The (11-20) surface of PdPbF6 (R-3m) (11.0 Å thick film) was studied in hybrid DFT (HSE06), where its CBM depth below vacuum equals 6.64 eV. Within DFT (LDA), the (11-20) surface of CrIr (P-6m2) (9.3 Å thick film) is found to have a workfunction of 4.99 eV.